{"formula": "Ti5V3", "sg": "P4/mmm", "xc": "r2SCAN", "volume [Å³/atom]": 15.7}
{"formula": "PtRhB2", "sg": "I-4m2", "case": "at 1.5 gigapascals", "xc": "r²SCAN+D3(BJ)+SOC", "volume [Å³/atom]": 13.1}
{"formula": "Zn2AsI", "sg": "I-42d", "xc": "PBEsol", "bulk modulus [GPa]": 41}
{"formula": "LaPtSi", "sg": "I41md", "xc": "PBEsol", "volume [Å³/atom]": 21.6}